Simulation summary

Ba2N (space group R-3m) | DFT (PBEsol) | density of states within about 0.2 eV of the Fermi energy: 0.636 states/eV per atom | mean Fermi velocity ⟨v_F⟩: 2.944 10⁵ m/s
millerite (NiS), (11-20) surface, 9.4 Å thick film | r2SCAN meta-GGA (remark: doubtful) | density of states within about 0.2 eV of the Fermi energy: 0.400 states/eV per atom
Ta2W2Mo (010) surface (space group Fmm2), 6.8 Å thick film | DFT (PBE) (remark: doubtful) | density of states within about 0.2 eV of the Fermi energy: 0.956 states/eV per atom
hcp Cd (0001) surface, 16.9 Å thick film | DFT (PBE) | density of states within about 0.2 eV of the Fermi energy: 0.240 states/eV per atom
TaNb2C3 (10-10) surface (space group P-3m1), 5.4 Å thick film | DFT (PBE) | density of states within about 0.2 eV of the Fermi energy: 0.356 states/eV per atom
FeB-type TiSi (001) surface (space group Pnma), 9.9 Å thick film | DFT (PBEsol) | density of states within about 0.2 eV of the Fermi energy: 0.844 states/eV per atom
HfSTe (space group P3m1), 2D form, 3 layers thick | LDA+SOC | density of states within about 0.2 eV of the Fermi energy: 0.244 states/eV per atom
ordered Hf0.5Zr0.5N (11-20) surface (space group P-6m2), 7.9 Å thick film | optB88-vdW | density of states within about 0.2 eV of the Fermi energy: 0.485 states/eV per atom